DFT results

r²SCAN+U+rVV10 gives SrPb2MnCl8 (space group P2/m) an average Bader volume of Sr of 19.2 Å³, an average Bader volume of Pb of 24.1 Å³, an average Bader volume of Mn of 11.6 Å³ and an average Bader volume of Cl of 33.1 Å³.
r2SCAN gives Nd2MgGe2 (space group P4/mbm) an average Bader volume of Nd of 22.7 Å³, an average Bader volume of Mg of 14.3 Å³ and an average Bader volume of Ge of 31.4 Å³.
r2SCAN predicts that Hf3Si (space group Pm-3m, cubic) has an average Bader volume of Hf of 17.6 Å³ and an average Bader volume of Si of 24.1 Å³.
r2SCAN gives Hf3NiPd2Al3 (space group P-62m, hexagonal) an average Bader volume of Hf of 14.2 Å³, an average Bader volume of Ni of 24.6 Å³, an average Bader volume of Pd of 25.6 Å³ and an average Bader volume of Al of 10.5 Å³.